Computed values

Q: What does LDA give for the polar Pca2₁ phase of HfO2 with 25 cat.% Ti (zero stress, single Hf24Ti8O64 SQS, homogeneous polarization switching via the tetragonal phase) (remark: not checked against measurements; the tetragonal structure is no minimum here, so the path may pass by others)?
A: The switching barrier is 64.2 meV per formula unit, the energy of the reversed state relative to the start, with the dopants left in place is -6.5 meV per formula unit and the spontaneous polarization (half the charge switched along c) is 59.6 μC/cm².

Q: What does ωB97M-V/SMD//B3LYP-D4 give for the TS1 structure on the aqueous-phase pathway for Y–O scission of Y(OH)2(H2O)-OY(OH)2(H2O) (a molecular model of Y2O3) by the HF2⁻ anion (3 further explicit waters, etchant at 1 mol/L, a path on which the metal first binds the new group; at this point: Y-F forms)?
A: The Y-O Wiberg bond order (bond to the leaving group) is 0.52, the intrinsic atomic orbital charge on the central Y is 1.54 e, the intrinsic atomic orbital charge on the leaving O is -0.85 e and the Y-F Wiberg bond order (forming bond) is 0.09.